Computed values

With DFT-r2SCAN, we obtain for tetragonal Sc$_2$MgH$_2$ (I4/mmm, tetragonal) an average volume per atom of 14.6 Å3/atom.

Calculations on monoclinic V$_3$Sb$_4$ (C2/m, monoclinic) with DFT-r2SCAN yield a bulk modulus of 79 GPa.

With DFT-r2SCAN, we obtain for orthorhombic V$_6$CrCo (Cmmm, orthorhombic) an elastic stiffness C44 of 110 GPa, an elastic stiffness C55 of 49.4 GPa and an elastic stiffness C66 of 26.6 GPa.

Calculations on orthorhombic Sr$_3$GaP$_3$ (Pnma, orthorhombic) with r2SCAN+rVV10 shifted to the HSE06 gap yield a n$_∞$ of 2.86, a high-frequency dielectric constant of 8.16, a n at 589 nm of 3.17, a static electronic birefringence of 0.108, a double refraction for 589 nm light of 0.144 and a photon energy at which the direct absorption coefficient reaches 1 μm⁻¹ of 1.52 eV.